First-principles data

When MgRuO4 (P2/c) is calculated with vdW-DF2, the electronic density of states near the Fermi level (within about 0.4 eV) is 0.640 states/eV per atom.